Relaxed structures from a DFT study of Si on C's site at the Si core of the basal 90° Shockley partial in SiC (P63mc)

They can include metastable forms and reference structures, such as a clean host or a free molecule. Learned potentials proposed many of the starting structures, and made any amorphous part.

The host after the guest has left (448 C and 448 Si atoms), relaxed in r2SCAN:
896
Lattice="19.5527 -20.1928 -1.5565 17.7566 20.1928 1.5522 0 0 12.3107" pbc="T T T"
Si 8.973 -2.386 -0.183
C 8.888 -5.503 -0.063
C 17.585 -17.965 -0.006
Si 19.373 -17.342 -0.003
C 19.457 -15.449 -0.007
Si 15.943 -14.792 -0.009
Si 21.245 -14.824 -0.008
C 15.972 -12.902 -0.01
C 21.284 -12.922 -0.011
Si 14.21 -12.268 -0.012
Si 19.513 -12.288 -0.01
Si 24.853 -12.311 -0.019
C 14.206 -10.396 -0.013
C 19.521 -10.396 -0.01
C 24.866 -10.4 -0.013
Si 12.43 -9.786 -0.017
Si 17.743 -9.765 -0.01
Si 23.084 -9.758 -0.011
Si 28.433 -9.761 -0.017
C 12.412 -7.913 -0.02
C 17.72 -7.873 -0.009
C 23.076 -7.848 -0.007
C 28.441 -7.831 -0.013
Si 8.883 -7.352 -0.037
Si 14.171 -7.28 -0.012
Si 19.489 -7.243 -0.007
Si 24.859 -7.204 -0.007
Si 30.233 -7.203 -0.016
C 14.129 -5.404 -0.007
C 19.435 -5.353 -0.003
C 24.831 -5.293 -0.002
C 30.259 -5.284 -0.017
Si 10.643 -4.886 -0.018
Si 5.407 -4.813 -0.021
Si 15.874 -4.748 -0.003
Si 21.2 -4.711 -0.003
Si 32.084 -4.694 -0.008
Si 26.621 -4.622 0.009
C 10.652 -3.055 -0.007
C 5.489 -2.926 -0.017
C 15.773 -2.857 0.006
C 21.083 -2.816 0.001
C 32.175 -2.797 -0.006
C 26.569 -2.689 0.035
Si 13.988 -2.253 0.007
Si 3.788 -2.239 0.013
Si 19.264 -2.202 0.004
Si 24.68 -2.148 0.016
Si 30.4 -2.112 -0.001
C 13.785 -0.365 0.032
C 19.049 -0.316 0.014
C 24.383 -0.26 0.008
C 36.007 -0.303 0.002
C 30.791 -0.245 0.042
C 4.053 -0.346 0.075
Si 5.931 0.243 0.125
Si 11.991 0.229 0.074
Si 9.405 0.205 1.204
C 8.07 -3.027 1.364
C 8.968 2.096 1.415
C 20.233 -17.981 1.539
C 22.121 -15.467 1.532
C 16.808 -15.432 1.529
Si 23.92 -14.852 1.524
Si 18.586 -14.808 1.53
C 13.328 -12.877 1.526
C 18.624 -12.912 1.528
C 23.954 -12.941 1.523
Si 16.858 -12.28 1.528
Si 22.179 -12.297 1.527
C 11.551 -10.406 1.522
C 16.861 -10.397 1.528
C 22.191 -10.396 1.529
C 27.54 -10.41 1.522
Si 9.774 -9.804 1.518
Si 15.086 -9.773 1.526
Si 20.409 -9.763 1.53
Si 25.761 -9.757 1.526
C 9.765 -7.94 1.508
C 15.063 -7.89 1.526
C 20.391 -7.863 1.532
C 25.762 -7.835 1.53
Si 11.529 -7.322 1.524
Si 16.824 -7.256 1.53
Si 22.167 -7.229 1.532
Si 27.548 -7.188 1.529
C 6.255 -5.456 1.516
C 11.508 -5.462 1.53
C 16.772 -5.371 1.535
C 22.119 -5.334 1.535
C 27.554 -5.267 1.533
Si 8.028 -4.876 1.457
Si 13.241 -4.785 1.531
Si 18.526 -4.727 1.537
Si 23.893 -4.684 1.535
Si 29.377 -4.646 1.534
C 2.887 -2.872 1.544
C 13.166 -2.895 1.545
C 18.411 -2.834 1.543
C 23.784 -2.785 1.538
C 29.437 -2.739 1.537
Si 6.37 -2.358 1.528
Si 11.395 -2.31 1.528
Si 16.609 -2.217 1.548
Si 21.943 -2.186 1.54
Si 33.126 -2.174 1.54
Si 27.631 -2.072 1.537
C 21.711 -0.297 1.543
C 33.4 -0.284 1.544
C 28.003 -0.186 1.539
Si 19.897 0.326 1.546
Si 35.181 0.335 1.548
Si 29.941 0.413 1.541
Si 24.949 0.519 1.541
C 19.737 2.218 1.545
C 24.962 2.325 1.541
C 30.079 2.305 1.541
Si 5.181 2.796 1.547
Si 10.753 2.758 1.517
Si 16.157 2.821 1.55
Si 21.48 2.866 1.543
Si 31.864 2.9 1.542
Si 26.713 2.952 1.54
C 5.249 4.696 1.538
C 10.689 4.66 1.532
C 16.071 4.712 1.544
C 21.403 4.746 1.542
C 26.674 4.819 1.539
C 31.924 4.786 1.542
Si 7.057 5.307 1.51
Si 12.471 5.316 1.541
Si 17.841 5.354 1.544
Si 23.155 5.395 1.54
Si 28.429 5.466 1.54
C 7.078 7.229 1.527
C 12.445 7.227 1.542
C 17.8 7.249 1.543
C 23.123 7.275 1.538
C 28.425 7.328 1.538
Si 10.655 7.854 1.538
Si 16.014 7.87 1.543
Si 21.345 7.883 1.54
Si 26.653 7.919 1.536
C 10.658 9.773 1.542
C 16.007 9.764 1.544
C 21.331 9.762 1.54
C 26.644 9.779 1.532
Si 14.229 10.403 1.544
Si 19.559 10.394 1.543
Si 24.868 10.383 1.535
C 14.25 12.31 1.547
C 19.572 12.285 1.545
C 24.865 12.251 1.533
Si 16.039 12.929 1.547
Si 21.347 12.897 1.542
C 21.388 14.78 1.544
C 11.154 -0.42 1.595
C 1.343 -0.318 1.557
C 16.391 -0.331 1.567
Si 3.15 0.302 1.572
Si 14.57 0.285 1.588
C 3.353 2.193 1.555
C 14.385 2.178 1.554
C 16.094 14.823 1.551
Si 17.89 15.449 1.551
C 18.003 17.345 1.559
Si 16.254 17.994 1.558
C 6.743 -0.523 1.761
C 8.275 -0.526 2.474
Si 8.806 -2.357 2.907
Si 8.882 -7.339 3.043
C 8.877 -5.479 3.02
C 26.568 -2.689 3.039
C 30.79 -0.245 3.039
Si 7.942 2.719 2.974
C 7.955 4.641 3.028
C 17.572 -17.964 3.071
Si 19.365 -17.342 3.074
C 19.452 -15.449 3.07
Si 15.951 -14.781 3.068
Si 21.241 -14.824 3.069
C 15.978 -12.896 3.067
C 21.282 -12.922 3.066
Si 14.212 -12.272 3.066
Si 19.511 -12.289 3.068
Si 24.855 -12.314 3.059
C 14.208 -10.4 3.065
C 19.52 -10.397 3.068
C 24.867 -10.402 3.064
Si 12.433 -9.791 3.061
Si 17.742 -9.766 3.068
Si 23.084 -9.759 3.067
Si 28.433 -9.76 3.063
C 12.418 -7.923 3.058
C 17.719 -7.874 3.069
C 23.076 -7.848 3.07
C 28.441 -7.831 3.069
Si 14.173 -7.281 3.063
Si 19.489 -7.243 3.071
Si 24.859 -7.204 3.069
Si 30.233 -7.203 3.074
C 14.132 -5.405 3.066
C 19.435 -5.353 3.075
C 24.831 -5.293 3.07
C 30.259 -5.284 3.082
Si 5.407 -4.818 3.066
Si 10.617 -4.83 3.05
Si 15.873 -4.746 3.074
Si 21.2 -4.711 3.075
Si 32.084 -4.695 3.076
Si 26.621 -4.622 3.059
C 5.494 -2.941 3.075
C 10.574 -2.935 3.058
C 15.769 -2.853 3.083
C 21.083 -2.816 3.079
C 32.175 -2.797 3.082
Si 3.782 -2.249 3.084
Si 13.979 -2.247 3.089
Si 19.266 -2.202 3.081
Si 24.68 -2.148 3.061
Si 30.399 -2.112 3.077
C 3.969 -0.35 3.116
C 13.698 -0.365 3.144
C 19.056 -0.316 3.083
C 24.382 -0.26 3.073
C 36.014 -0.303 3.095
Si 0.508 0.32 3.105
Si 17.251 0.31 3.092
Si 22.523 0.36 3.083
Si 32.557 0.363 3.066
C 6.068 2.13 3.07
C 11.664 2.121 3.089
C 17.077 2.204 3.085
C 22.37 2.244 3.082
C 32.708 2.256 3.077
C 27.537 2.391 3.106
Si 2.488 2.83 3.097
Si 13.455 2.783 3.092
Si 18.832 2.841 3.083
Si 24.095 2.916 3.112
Si 34.486 2.871 3.08
Si 29.283 3.009 3.084
C 13.379 4.681 3.082
C 18.746 4.728 3.081
C 24.044 4.784 3.082
C 29.305 4.859 3.074
Si 9.76 5.279 3.067
Si 15.159 5.335 3.084
Si 20.506 5.371 3.081
Si 25.795 5.438 3.077
Si 31.075 5.443 3.08
C 9.759 7.208 3.076
C 15.124 7.239 3.083
C 20.466 7.259 3.079
C 25.774 7.306 3.073
Si 7.979 7.862 3.07
Si 13.334 7.861 3.082
Si 18.685 7.877 3.081
Si 23.998 7.9 3.076
Si 29.313 7.924 3.078
C 13.332 9.768 3.084
C 18.673 9.763 3.081
C 23.985 9.767 3.075
Si 11.553 10.42 3.082
Si 16.899 10.398 3.083
Si 22.212 10.388 3.079
C 11.568 12.344 3.085
C 16.918 12.297 3.086
C 22.217 12.269 3.08
Si 18.699 12.917 3.085
Si 23.99 12.868 3.072
Si 13.366 12.95 3.086
C 13.412 14.849 3.09
C 18.752 14.807 3.089
Si 20.537 15.426 3.086
Si 15.223 15.465 3.091
C 15.333 17.362 3.097
Si 18.909 17.978 3.099
Si 5.763 0.24 3.15
Si 11.82 0.22 3.19
Si 27.844 0.571 3.324
Si 8.338 0.213 4.296
C 8.056 -3.006 4.497
Si 29.931 0.54 4.49
C 8.796 2.081 4.505
C 20.225 -17.98 4.613
Si 22.034 -17.361 4.615
C 22.118 -15.466 4.606
C 16.804 -15.434 4.608
Si 23.918 -14.851 4.599
Si 18.583 -14.81 4.609
C 13.328 -12.882 4.605
C 18.623 -12.914 4.607
C 23.953 -12.94 4.598
Si 16.858 -12.281 4.608
Si 22.178 -12.297 4.604
C 11.551 -10.406 4.599
C 16.86 -10.397 4.607
C 22.191 -10.397 4.606
C 27.539 -10.411 4.599
Si 9.774 -9.806 4.592
Si 15.085 -9.772 4.605
Si 20.409 -9.763 4.607
Si 25.76 -9.756 4.603
C 9.765 -7.943 4.581
C 15.062 -7.889 4.604
C 20.392 -7.862 4.609
C 25.76 -7.833 4.608
Si 11.528 -7.32 4.588
Si 16.824 -7.255 4.608
Si 22.169 -7.227 4.61
Si 27.543 -7.18 4.608
C 6.256 -5.462 4.598
C 11.507 -5.456 4.583
C 16.771 -5.37 4.612
C 22.123 -5.33 4.612
C 27.532 -5.246 4.612
Si 8.02 -4.867 4.556
Si 13.248 -4.796 4.605
Si 18.525 -4.727 4.614
Si 23.902 -4.677 4.612
Si 29.336 -4.603 4.609
C 2.888 -2.866 4.625
C 13.181 -2.916 4.617
C 18.411 -2.835 4.619
C 23.807 -2.777 4.609
C 29.334 -2.631 4.607
Si 11.414 -2.363 4.629
Si 6.375 -2.299 4.611
Si 16.611 -2.217 4.621
Si 21.954 -2.179 4.617
Si 33.12 -2.173 4.617
Si 27.382 -2.065 4.629
C 16.406 -0.331 4.628
C 21.701 -0.297 4.613
C 33.351 -0.281 4.621
Si 14.596 0.287 4.644
Si 19.894 0.326 4.619
Si 35.152 0.338 4.627
C 3.366 2.187 4.64
C 14.401 2.181 4.626
C 19.729 2.218 4.621
C 24.972 2.279 4.633
C 30.139 2.389 4.609
Si 10.684 2.685 4.601
Si 5.201 2.781 4.631
Si 16.165 2.824 4.624
Si 21.473 2.861 4.627
Si 31.89 2.935 4.617
Si 26.679 2.991 4.636
C 10.656 4.62 4.612
C 5.256 4.686 4.618
C 16.075 4.714 4.621
C 21.4 4.746 4.618
C 26.666 4.847 4.621
C 31.942 4.81 4.617
Si 7.064 5.293 4.59
Si 12.454 5.296 4.618
Si 17.844 5.355 4.62
Si 23.149 5.408 4.617
Si 28.432 5.457 4.622
C 7.081 7.221 4.605
C 12.437 7.216 4.619
C 17.802 7.25 4.62
C 23.119 7.284 4.613
C 28.429 7.323 4.617
Si 10.653 7.855 4.615
Si 16.016 7.87 4.62
Si 21.343 7.887 4.617
Si 26.653 7.917 4.613
C 10.658 9.773 4.619
C 16.008 9.765 4.622
C 21.329 9.764 4.618
C 26.644 9.777 4.608
Si 14.23 10.404 4.622
Si 19.558 10.395 4.621
Si 24.869 10.385 4.612
C 14.251 12.311 4.625
C 19.57 12.285 4.623
C 24.867 12.255 4.61
Si 16.04 12.93 4.626
Si 21.345 12.897 4.62
C 16.094 14.824 4.63
C 21.387 14.778 4.623
Si 17.891 15.45 4.629
C 18.004 17.347 4.638
Si 16.255 17.994 4.638
C 6.593 -0.403 4.691
C 1.356 -0.318 4.654
C 26.893 -0.243 4.665
Si 3.177 0.297 4.675
Si 25.123 0.381 4.675
C 11.025 -0.533 4.839
C 9.482 -0.554 5.515
Si 8.973 -2.386 5.972
C 17.568 -17.965 6.149
C 19.453 -15.451 6.148
Si 15.939 -14.794 6.146
Si 21.242 -14.826 6.147
C 15.972 -12.904 6.145
C 21.283 -12.923 6.144
Si 14.208 -12.272 6.143
Si 19.512 -12.289 6.145
Si 24.853 -12.312 6.137
C 14.206 -10.398 6.142
C 19.52 -10.397 6.146
C 24.865 -10.401 6.142
Si 12.431 -9.786 6.138
Si 17.743 -9.765 6.145
Si 23.083 -9.758 6.145
Si 28.433 -9.761 6.138
C 12.412 -7.913 6.135
C 17.72 -7.873 6.147
C 23.074 -7.849 6.148
C 28.441 -7.832 6.142
Si 8.883 -7.352 6.118
Si 14.171 -7.28 6.143
Si 19.489 -7.242 6.149
Si 24.857 -7.203 6.148
Si 30.232 -7.204 6.138
C 8.889 -5.503 6.092
C 14.13 -5.403 6.148
C 30.256 -5.287 6.136
Si 10.643 -4.886 6.137
Si 5.407 -4.813 6.135
Si 32.076 -4.687 6.146
C 10.652 -3.055 6.149
C 5.489 -2.926 6.139
C 32.156 -2.783 6.144
Si 30.369 -2.1 6.135
C 30.646 -0.211 6.102
Si 32.479 0.373 6.137
C 11.691 2.122 6.144
Si 7.953 2.723 6.093
C 7.959 4.644 6.127
C 24.034 4.8 6.147
Si 9.76 5.283 6.146
Si 7.978 7.862 6.147
Si 19.363 -17.344 6.152
C 19.434 -5.353 6.152
C 24.827 -5.294 6.153
Si 15.875 -4.747 6.152
Si 21.199 -4.71 6.152
Si 26.614 -4.62 6.168
C 15.775 -2.856 6.161
C 21.081 -2.816 6.152
C 26.557 -2.691 6.201
Si 13.989 -2.253 6.162
Si 3.788 -2.239 6.17
Si 19.265 -2.2 6.157
Si 24.637 -2.118 6.181
C 13.787 -0.365 6.187
C 4.054 -0.347 6.232
C 19.048 -0.315 6.16
C 24.263 -0.277 6.187
C 35.986 -0.302 6.17
Si 11.992 0.229 6.229
Si 0.486 0.322 6.179
Si 17.24 0.31 6.171
Si 22.518 0.338 6.173
C 6.099 2.139 6.187
C 17.071 2.203 6.165
C 22.356 2.238 6.158
C 32.696 2.258 6.157
C 27.534 2.399 6.166
Si 13.468 2.795 6.156
Si 18.829 2.84 6.163
Si 24.077 2.924 6.158
Si 34.477 2.868 6.162
Si 29.279 2.967 6.156
C 13.384 4.688 6.158
C 18.745 4.728 6.159
C 29.304 4.837 6.159
Si 15.163 5.338 6.158
Si 20.506 5.37 6.159
Si 31.07 5.434 6.157
Si 25.784 5.456 6.154
C 9.76 7.21 6.153
C 15.126 7.24 6.159
C 20.466 7.259 6.157
C 25.77 7.32 6.151
Si 13.335 7.86 6.157
Si 18.686 7.877 6.159
Si 23.995 7.904 6.153
Si 29.315 7.925 6.155
C 13.334 9.766 6.159
C 18.673 9.764 6.16
C 23.983 9.771 6.152
Si 11.555 10.416 6.159
Si 16.899 10.399 6.161
Si 22.211 10.39 6.156
C 11.573 12.334 6.162
C 16.918 12.298 6.164
C 22.216 12.269 6.157
Si 13.367 12.95 6.165
Si 18.699 12.918 6.163
Si 23.99 12.865 6.151
C 13.414 14.85 6.169
C 18.751 14.808 6.167
Si 20.537 15.429 6.165
Si 15.221 15.467 6.169
C 15.329 17.365 6.174
Si 18.91 17.979 6.181
Si 5.931 0.243 6.282
Si 27.191 0.572 6.333
Si 9.406 0.205 7.359
C 8.071 -3.027 7.519
Si 8.028 -4.876 7.613
C 8.969 2.095 7.571
C 20.228 -17.981 7.693
C 22.119 -15.468 7.687
C 16.804 -15.434 7.685
Si 23.919 -14.853 7.679
Si 18.583 -14.81 7.685
C 13.328 -12.882 7.682
C 18.623 -12.913 7.684
C 23.954 -12.941 7.678
Si 16.858 -12.281 7.683
Si 22.178 -12.297 7.682
C 11.551 -10.405 7.678
C 16.86 -10.397 7.683
C 22.19 -10.397 7.684
C 27.54 -10.41 7.677
Si 9.774 -9.805 7.674
Si 15.085 -9.773 7.681
Si 20.408 -9.764 7.685
Si 25.76 -9.757 7.681
C 9.765 -7.941 7.664
C 15.063 -7.89 7.681
C 20.389 -7.865 7.687
C 25.761 -7.835 7.685
Si 11.529 -7.323 7.68
Si 16.824 -7.255 7.686
Si 22.165 -7.23 7.687
Si 27.547 -7.189 7.684
C 6.256 -5.456 7.671
C 11.508 -5.462 7.685
C 16.772 -5.37 7.69
C 22.114 -5.337 7.691
C 27.552 -5.27 7.688
Si 13.241 -4.785 7.687
Si 18.527 -4.726 7.692
Si 23.887 -4.683 7.69
Si 29.377 -4.652 7.689
C 2.885 -2.871 7.699
C 13.167 -2.895 7.7
C 18.414 -2.832 7.698
C 23.764 -2.799 7.694
C 29.442 -2.754 7.692
Si 6.371 -2.358 7.683
Si 11.396 -2.31 7.684
Si 16.612 -2.216 7.703
Si 21.936 -2.176 7.695
Si 33.095 -2.17 7.695
Si 27.644 -2.093 7.693
C 1.339 -0.318 7.713
C 16.396 -0.33 7.722
C 21.665 -0.298 7.698
C 33.297 -0.274 7.699
C 28.154 -0.246 7.695
Si 3.148 0.301 7.727
Si 14.573 0.285 7.744
Si 19.887 0.326 7.702
Si 35.127 0.338 7.703
Si 29.882 0.408 7.696
Si 25.189 0.531 7.696
C 3.351 2.193 7.71
C 14.386 2.178 7.709
C 19.726 2.219 7.701
C 30.084 2.293 7.696
C 24.928 2.391 7.696
Si 5.181 2.796 7.702
Si 10.754 2.757 7.673
Si 16.158 2.821 7.705
Si 21.474 2.859 7.698
Si 31.854 2.896 7.698
Si 26.663 3.032 7.695
C 5.249 4.696 7.693
C 10.689 4.66 7.688
C 16.071 4.712 7.7
C 21.4 4.746 7.697
C 31.923 4.782 7.697
C 26.668 4.878 7.694
Si 7.057 5.307 7.665
Si 12.471 5.316 7.696
Si 17.842 5.354 7.699
Si 23.151 5.402 7.695
Si 28.435 5.464 7.695
C 7.078 7.229 7.683
C 12.445 7.227 7.697
C 17.801 7.249 7.698
C 23.121 7.282 7.694
C 28.431 7.329 7.693
Si 10.655 7.854 7.694
Si 16.015 7.87 7.699
Si 21.344 7.886 7.696
Si 26.654 7.919 7.691
C 10.658 9.773 7.697
C 16.007 9.765 7.7
C 21.329 9.764 7.696
C 26.645 9.78 7.687
Si 14.229 10.403 7.7
Si 19.558 10.395 7.698
Si 24.868 10.383 7.691
C 14.249 12.311 7.704
C 19.571 12.286 7.701
C 24.865 12.251 7.689
Si 16.038 12.931 7.704
Si 21.346 12.898 7.697
C 16.091 14.826 7.708
C 21.388 14.78 7.7
Si 17.887 15.45 7.708
C 17.996 17.348 7.716
Si 16.244 17.995 7.716
C 11.156 -0.42 7.75
C 6.744 -0.523 7.917
C 8.276 -0.527 8.629
Si 8.807 -2.357 9.062
Si 27.19 0.571 9.056
Si 7.942 2.719 9.129
C 17.572 -17.964 9.226
Si 19.365 -17.342 9.229
C 19.452 -15.449 9.225
Si 15.951 -14.781 9.224
Si 21.241 -14.824 9.224
C 15.978 -12.896 9.223
C 21.282 -12.922 9.222
Si 14.212 -12.272 9.221
Si 19.511 -12.289 9.223
Si 24.855 -12.314 9.214
C 14.208 -10.4 9.22
C 19.52 -10.397 9.224
C 24.867 -10.402 9.22
Si 12.433 -9.791 9.217
Si 17.742 -9.766 9.223
Si 23.084 -9.759 9.222
Si 28.433 -9.761 9.218
C 12.418 -7.923 9.214
C 17.719 -7.874 9.225
C 23.075 -7.849 9.225
C 28.441 -7.832 9.224
Si 8.882 -7.339 9.199
Si 14.173 -7.281 9.219
Si 19.488 -7.243 9.226
Si 24.857 -7.203 9.224
Si 30.232 -7.204 9.23
C 8.877 -5.479 9.175
C 14.133 -5.404 9.221
C 19.434 -5.353 9.231
C 24.827 -5.294 9.226
C 30.256 -5.287 9.241
Si 5.408 -4.818 9.221
Si 10.617 -4.83 9.205
Si 15.874 -4.745 9.229
Si 21.199 -4.71 9.231
Si 32.076 -4.687 9.233
Si 26.614 -4.62 9.21
C 5.494 -2.941 9.23
C 10.574 -2.935 9.214
C 15.771 -2.852 9.238
C 21.082 -2.816 9.239
C 32.155 -2.784 9.243
C 26.557 -2.69 9.183
Si 3.783 -2.249 9.238
Si 13.98 -2.247 9.244
Si 19.267 -2.2 9.24
Si 24.637 -2.118 9.207
C 19.055 -0.315 9.247
C 24.262 -0.277 9.205
C 35.993 -0.302 9.238
Si 22.516 0.338 9.223
C 6.068 2.13 9.225
C 11.664 2.121 9.244
C 17.075 2.204 9.243
C 22.355 2.238 9.238
C 32.696 2.258 9.239
C 27.534 2.399 9.225
Si 13.456 2.783 9.248
Si 18.831 2.841 9.239
Si 24.077 2.924 9.235
Si 34.476 2.868 9.239
Si 29.279 2.967 9.236
C 7.955 4.641 9.183
C 13.379 4.681 9.238
C 18.746 4.728 9.238
C 24.034 4.8 9.244
C 29.304 4.837 9.232
Si 9.76 5.279 9.222
Si 15.16 5.335 9.239
Si 20.506 5.37 9.236
Si 31.07 5.434 9.236
Si 25.784 5.456 9.234
C 9.759 7.208 9.231
C 15.124 7.238 9.238
C 20.467 7.26 9.235
C 25.77 7.32 9.232
Si 7.978 7.862 9.225
Si 13.334 7.861 9.238
Si 18.686 7.877 9.236
Si 23.995 7.904 9.233
Si 29.314 7.925 9.231
C 13.332 9.768 9.239
C 18.673 9.764 9.237
C 23.983 9.77 9.231
Si 11.553 10.42 9.237
Si 16.899 10.399 9.238
Si 22.211 10.39 9.234
C 11.567 12.345 9.24
C 16.918 12.297 9.241
C 22.216 12.27 9.235
Si 18.699 12.918 9.24
Si 23.99 12.868 9.228
Si 13.363 12.955 9.242
C 18.751 14.808 9.244
C 13.405 14.857 9.245
Si 20.537 15.427 9.241
Si 15.214 15.471 9.246
Si 30.369 -2.1 9.251
C 3.97 -0.351 9.269
C 13.7 -0.365 9.3
C 30.646 -0.211 9.29
Si 5.764 0.24 9.304
Si 11.821 0.22 9.345
Si 0.498 0.321 9.254
Si 17.252 0.311 9.252
Si 32.478 0.373 9.259
Si 2.485 2.829 9.251
C 15.313 17.372 9.252
Si 18.906 17.979 9.254
Si 8.338 0.213 10.451
Si 9.774 -9.805 10.748
C 9.766 -7.943 10.737
Si 11.528 -7.32 10.743
C 11.507 -5.456 10.738
Si 8.019 -4.867 10.711
C 8.056 -3.006 10.653
C 26.893 -0.242 10.724
Si 25.123 0.381 10.716
C 8.796 2.081 10.66
Si 7.064 5.293 10.745
C 20.23 -17.979 10.767
Si 22.037 -17.36 10.769
C 22.119 -15.465 10.761
C 16.808 -15.432 10.764
Si 23.919 -14.851 10.754
Si 18.586 -14.809 10.765
C 13.329 -12.877 10.761
C 18.624 -12.913 10.763
C 23.954 -12.94 10.754
Si 16.858 -12.28 10.763
Si 22.179 -12.297 10.759
C 11.551 -10.407 10.755
C 16.86 -10.396 10.762
C 22.191 -10.396 10.761
C 27.539 -10.411 10.754
Si 15.085 -9.772 10.759
Si 20.409 -9.763 10.762
Si 25.76 -9.756 10.758
C 15.062 -7.888 10.76
C 20.392 -7.862 10.765
C 25.76 -7.833 10.763
Si 16.824 -7.255 10.763
Si 22.169 -7.227 10.765
Si 27.543 -7.18 10.761
C 6.256 -5.462 10.753
C 16.771 -5.37 10.768
C 22.123 -5.33 10.769
C 27.532 -5.246 10.765
Si 13.248 -4.796 10.761
Si 18.526 -4.727 10.77
Si 23.902 -4.677 10.769
Si 29.336 -4.603 10.769
C 2.888 -2.866 10.779
C 13.181 -2.916 10.772
C 18.411 -2.834 10.777
C 23.807 -2.777 10.778
C 29.334 -2.631 10.778
Si 11.414 -2.363 10.784
Si 6.375 -2.299 10.766
Si 16.611 -2.217 10.778
Si 21.954 -2.179 10.774
Si 33.12 -2.173 10.772
Si 27.382 -2.065 10.757
C 6.593 -0.403 10.846
C 1.356 -0.318 10.801
C 16.406 -0.331 10.787
C 21.701 -0.297 10.786
C 33.351 -0.281 10.775
Si 3.177 0.297 10.826
Si 14.596 0.287 10.801
Si 19.894 0.326 10.787
Si 35.152 0.338 10.777
C 3.366 2.187 10.793
C 14.401 2.181 10.782
C 19.729 2.218 10.782
C 24.972 2.279 10.759
C 30.139 2.389 10.784
Si 10.684 2.685 10.756
Si 5.201 2.781 10.786
Si 16.165 2.824 10.781
Si 21.473 2.861 10.77
Si 31.89 2.935 10.778
Si 26.679 2.991 10.754
C 10.656 4.62 10.767
C 5.256 4.686 10.773
C 16.075 4.714 10.777
C 21.4 4.746 10.777
C 26.666 4.847 10.768
C 31.942 4.81 10.777
Si 12.454 5.296 10.773
Si 17.844 5.355 10.776
Si 23.149 5.408 10.773
Si 28.432 5.457 10.768
C 7.081 7.221 10.76
C 12.437 7.216 10.774
C 17.802 7.25 10.776
C 23.119 7.284 10.775
C 28.429 7.323 10.769
Si 10.653 7.855 10.771
Si 16.016 7.87 10.776
Si 21.343 7.887 10.774
Si 26.654 7.917 10.77
C 10.658 9.773 10.774
C 16.008 9.765 10.777
C 21.329 9.764 10.773
C 26.644 9.777 10.766
Si 14.23 10.405 10.776
Si 19.558 10.395 10.776
Si 24.869 10.385 10.768
C 14.25 12.312 10.779
C 19.571 12.285 10.778
C 24.867 12.255 10.766
Si 16.039 12.931 10.78
Si 21.346 12.897 10.775
C 16.092 14.827 10.782
C 21.387 14.778 10.778
Si 17.888 15.451 10.784
C 17.998 17.35 10.791
Si 16.246 17.996 10.791
Si 29.932 0.539 10.903
C 11.025 -0.533 10.994
C 9.482 -0.554 11.67
Si 27.845 0.571 12.066
Si 7.953 2.722 12.248
Si 0.497 0.322 12.327
Si 17.239 0.31 12.331
Si 22.524 0.36 12.313
Si 32.558 0.363 12.33
C 6.099 2.14 12.342
C 11.69 2.122 12.3
C 17.073 2.203 12.323
C 22.371 2.244 12.314
C 32.708 2.256 12.319
C 27.537 2.39 12.285
Si 13.467 2.795 12.312
Si 18.83 2.84 12.319
Si 24.096 2.916 12.281
Si 34.486 2.871 12.32
Si 29.283 3.009 12.308
C 7.958 4.645 12.282
C 13.384 4.688 12.313
C 18.745 4.727 12.316
C 24.044 4.784 12.308
C 29.305 4.859 12.316
Si 9.76 5.283 12.301
Si 15.162 5.338 12.314
Si 20.505 5.37 12.313
Si 25.795 5.438 12.311
Si 31.075 5.442 12.313
C 9.76 7.21 12.308
C 15.125 7.24 12.314
C 20.466 7.259 12.313
C 25.774 7.306 12.31
Si 7.978 7.862 12.302
Si 13.335 7.86 12.312
Si 18.685 7.877 12.315
Si 23.998 7.9 12.311
Si 29.313 7.924 12.309
C 13.334 9.766 12.314
C 18.673 9.764 12.315
C 23.985 9.767 12.308
Si 11.555 10.416 12.314
Si 16.899 10.399 12.316
Si 22.212 10.388 12.312
C 11.573 12.334 12.318
C 16.918 12.297 12.318
C 22.217 12.268 12.313
Si 13.367 12.95 12.318
Si 18.699 12.918 12.317
Si 23.99 12.865 12.307
C 13.414 14.85 12.321
C 18.751 14.808 12.321
Si 20.537 15.429 12.32
Si 15.221 15.467 12.324
C 15.329 17.365 12.329
Si 18.91 17.979 12.333
